Computed values

Q: What does PET-OMat-S (machine-learned potential) give for NiRh4Al5 (P4/m)?
A: The bulk modulus is 180 GPa.

Task: estimate the r²SCAN result for cubic Cr (chromium metal) (Im-3m) (remark: doubtful).
Answer: bulk modulus 279 GPa
When Cr (Im-3m) is measured, the bulk modulus is 160.2 GPa.